## GeSe2 (amorphous), reaction Ge-Se + H2O → Ge-OH + H-Se of one molecule with one Ge-Se bond, single reaction site picked for a low TS: breaking bond 2.34 Å, first shell of attacked Ge 4 Se, first shell of leaving Se 2 Ge, angle at leaving atom 103°
PBE0-D3(BJ) on r2SCAN+rVV10 geometries results
remark: a learned potential made the glass
calculated Γ-point band gap of the cell before the molecule is introduced: 2.39 eV
calculated supercell band gap at Γ with the unreacted molecule nearby: 2.35 eV
calculated Eg(Γ) of the product cell: 2.34 eV

## LaAlO3 (amorphous), reaction Al-O + CH3OH → Al-OCH3 + H-O of one molecule with one Al-O bond, at one 1.78 Å bond picked for a low transition state and for a low product, with the attacked Al bonded to 4 O, and the leaving O to 3 Al and 1 La at angles of 91°, 92° and 175° to the bond
PBE0-D3(BJ) on r2SCAN+rVV10 geometries results
remark: a learned potential made the glass; the attacked bond doesn't fully break
calculated supercell bandgap at the Γ point in the transition state: 6.12 eV
calculated Eg(Γ) of the product cell: 6.17 eV